Relaxed structures from a DFT study of these cases:
- N on O's site with added H near the interface of amorphous SiO2 on amorphous InGaZnO4
- N on O's site near the interface of amorphous SiO2 on amorphous InGaZnO4

They can include metastable forms and reference structures, such as a clean host or a free molecule. Learned potentials proposed many of the starting structures, and made any amorphous part.

A periodic cell (Ga20HIn20NO149Si35Zn20, charge +4), relaxed in HSE06:
246
Lattice="11 0 0 0 11 0 0 0 26.3236" pbc="T T T"
O 9.883 0.335 0.034
O 7.695 9.631 0.123
N 5.341 7.115 0.173
O 7.31 1.594 0.421
Ga 6.424 0.052 0.645
O 1.367 7.589 0.62
O 2.571 2.635 0.817
Zn 0.132 5.955 0.844
O 4.12 7.708 0.816
O 2.94 10.644 1.015
O 8.962 6.049 1.138
O 6.3 6.893 1.137
O 9.948 8.901 1.143
Zn 9.426 1.403 1.516
In 8.201 7.864 1.758
In 7.253 4.662 1.87
Ga 0.694 8.641 2.139
In 1.991 1.085 2.201
Zn 2.618 4.092 2.2
O 8.764 3.279 2.324
O 0.766 4.823 2.258
O 5.796 10.652 2.27
Zn 4.212 9.423 2.509
O 0.118 1.986 2.728
O 3.942 5.349 2.723
O 5.912 3.088 2.97
Ga 10.461 3.697 2.972
O 2.408 8.504 3.013
O 0.706 10.383 2.97
O 8.722 0.594 3.117
O 10.707 7.467 3.197
O 2.905 2.571 3.54
O 7.854 8.615 3.588
Zn 7.257 10.414 3.626
O 3.445 10.963 3.586
O 6.822 5.562 3.714
Zn 3.415 6.957 3.659
Zn 7.728 2.264 3.836
Ga 5.182 4.6 3.815
In 4.872 1.418 3.869
Zn 0.498 5.968 4.214
O 4.853 8.222 4.294
Ga 2.054 9.957 4.259
In 10.421 0.61 4.372
O 10.101 4.647 4.486
O 6.608 0.79 4.782
Zn 6.544 7.437 4.766
In 9.602 8.199 4.808
O 2.186 6.254 5.046
O 1.419 0.659 5.332
Ga 2.428 2.21 5.315
In 8.263 4.962 5.447
O 4.541 4.654 5.516
O 9.481 2.026 5.576
O 7.006 3.327 5.646
O 10.4 9.891 5.579
O 8.198 6.989 5.694
O 4.174 1.856 5.884
O 2.362 9.129 5.86
Zn 4.468 8.857 6.112
O 10.888 7.124 6.185
O 1.699 3.543 6.338
Ga 2.897 5.024 6.34
In 7.666 1.384 6.585
Ga 1.608 7.594 6.596
Ga 5.417 3.558 6.795
Zn 10.27 3.132 7.012
O 5.937 7.807 6.984
O 7.805 10.367 6.985
In 1.458 10.615 7.263
O 9.178 4.96 7.394
Zn 9.659 9.943 7.425
O 2.713 6.439 7.509
Ga 4.351 0.896 7.58
O 4.346 10.092 7.557
Ga 9.846 6.704 7.672
O 5.922 1.877 7.8
O 6.32 4.878 7.848
Ga 7.197 8.852 7.802
O 3.783 3.907 7.893
O 2.558 1.204 8.03
O 8.629 2.496 8.163
O 8.949 8.222 8.222
O 10.754 0.242 8.266
O 1.343 8.752 8.283
Ga 2.18 2.981 8.374
Zn 5.579 6.595 8.484
O 0.369 3.297 8.694
Ga 7.775 4.074 8.674
O 0.16 6.263 8.93
Zn 9.616 1.312 9.426
In 2.159 6.922 9.473
O 4.189 7.578 9.546
O 6.652 9.149 9.546
O 4.678 0.636 9.729
Zn 4.665 4.094 9.716
Ga 10.661 4.684 9.683
In 4.55 9.553 9.69
Ga 6.288 1.475 9.803
O 6.506 3.315 10.02
O 8.839 4.757 10.068
Zn 0.795 9.487 10.089
O 7.875 0.676 10.206
O 2.939 2.928 10.17
O 6.277 6.227 10.469
O 3.451 5.487 10.579
In 8.252 9.618 10.77
O 2.67 10.039 10.78
O 10.251 10.366 10.859
In 2.954 1.047 10.99
O 1.321 7.887 11.176
O 0.482 4.888 11.326
Ga 7.884 5.868 11.252
Ga 4.717 6.714 11.322
O 9.758 2.286 11.381
Zn 2.323 4.199 11.487
O 8.981 7.274 11.654
O 6.002 1.688 11.923
In 7.802 2.697 11.88
Ga 10.604 0.742 12.088
O 1.232 1.555 12.101
O 4.693 8.471 12.065
In 0.101 6.811 12.437
Zn 10.668 3.718 12.616
O 7.518 4.624 12.587
O 7.511 9.558 12.694
In 2.663 8.849 12.777
O 3.655 1.083 12.98
O 4.549 5.718 13.044
Si 5.223 1.367 13.319
O 2.457 4.114 13.421
O 2.155 6.796 13.436
Zn 8.514 8.021 13.444
Ga 5.731 9.139 13.521
O 9.879 10.909 13.57
O 10.231 5.396 13.683
O 10.394 8.3 13.803
O 1.341 10.079 13.783
O 5.902 0.016 13.907
Si 3.108 5.565 13.87
Zn 7.876 0.138 13.961
In 2.008 2.033 14.034
O 8.291 2.076 13.977
In 5.993 4.444 13.982
O 10.892 2.602 14.136
O 5.293 2.617 14.299
Si 10.852 9.771 14.283
O 6.779 7.765 14.366
O 4.059 9.118 14.526
Si 9.506 2.532 14.986
Si 9.828 5.427 15.254
O 3.533 5.521 15.421
O 8.761 6.631 15.521
O 9.154 3.994 15.585
O 6.429 5.395 15.637
Si 7.138 6.803 15.657
O 10.452 9.962 15.853
O 2.205 1.962 15.986
Si 4.026 9.588 16.089
O 9.766 1.525 16.211
O 0.144 5.658 16.157
O 5.355 10.466 16.341
O 7.927 10.774 16.289
O 2.742 10.444 16.534
Si 9.527 0.002 16.668
O 4.522 3.6 16.936
Si 3.736 4.994 16.937
O 6.698 7.548 17.009
Si 6.552 0.112 17.149
O 4.16 8.32 17.067
Si 2.484 0.93 17.16
O 6.314 1.69 17.385
O 2.258 4.821 17.571
Si 0.78 5.462 17.616
Si 5.284 7.428 17.795
Si 4.977 2.44 17.939
O 4.612 5.978 17.878
O 3.781 1.36 18.055
O 1.239 0.867 18.187
O 9.803 10.867 18.239
O 0.876 6.914 18.33
O 10.827 4.506 18.502
O 6.685 10.413 18.591
Si 10.921 0.706 19.073
O 5.73 7.983 19.262
O 5.313 3.084 19.399
O 10.24 2.12 19.465
O 2.872 8.154 19.611
Si 6.08 9.486 19.724
Si 10.584 3.643 19.821
Si 1.494 7.3 19.751
O 4.673 10.012 20.373
O 0.275 10.914 20.427
O 1.884 5.98 20.591
O 0.473 8.254 20.571
Si 4.83 3.821 20.728
O 9.414 4.359 20.725
O 5.063 5.437 20.73
Si 3.537 8.961 20.83
O 0.811 3.624 20.861
O 7.157 9.531 20.939
O 3.266 3.663 21.002
Si 0.778 9.674 21.292
Si 1.99 4.571 21.359
O 2.371 9.74 21.627
O 4.276 7.875 21.854
O 5.598 3.235 22.028
Si 5.071 6.441 21.971
O 6.618 6.896 22.13
O 6.417 0.765 22.213
O 8.155 2.732 22.276
Si 9.146 3.981 22.253
Si 7.021 10.303 22.324
O 9.12 7.838 22.598
Si 6.676 2.277 22.691
H 5.277 8.888 22.739
O 10.983 9.718 22.695
O 2.035 4.971 22.946
Si 7.947 6.816 22.977
O 8.484 5.27 23.087
O 10.428 3.632 23.162
O 8.394 10.301 23.15
O 4.536 5.717 23.332
Si 9.611 9.227 23.309
O 5.955 9.388 23.264
Si 3.171 5.204 24.077
O 6.636 2.333 24.312
O 7.584 7.11 24.556
Si 10.585 3.471 24.754
O 3.3 3.778 24.87
O 9.787 9.034 24.898
O 3.007 1.014 25.091
O 0.899 2.646 25.117
O 2.784 6.404 25.122
In 6.133 8.601 25.214
O 9.157 2.816 25.257
O 2.96 9.121 25.258
Si 2.478 2.519 25.525
O 10.565 4.962 25.466
In 8.571 5.566 25.486
Si 7.561 2.667 25.578
O 5.115 10.491 25.764
Si 3.445 10.613 25.825
O 7.165 4.167 26.138
Si 2.769 7.701 26.095
Si 9.419 9.846 26.251
